Calculated properties

dielectric-dependent r²SCAN hybrid on r²SCAN geometries predicts that Ni on Si's site at the C core of the basal 90° Shockley partial in SiC (P63mc) (4H polytype, Burgers vector 1/3⟨1-100⟩, line along ⟨11-20⟩, glide plane (0001), core structure: glide set, with the double-period reconstruction, one defect per 12.3 Å of line) (remark: the same calculation in r2SCAN missed its lab check in Si) has a binding energy to the dislocation in charge state -1 (positive = attractive) of 1.09 eV.
r2SCAN meta-GGA predicts that Zn_Ge at the 30° Shockley partial in Ge (Fd-3m) (Burgers vector 1/6⟨112⟩, line along ⟨110⟩, glide plane (111), core structure: glide set, with its core atoms paired along the line, one defect per 16.1 Å of line) (remark: this method missed its lab check in Si) has a binding energy to the dislocation in charge state -2 (positive = attractive) of 0.35 eV.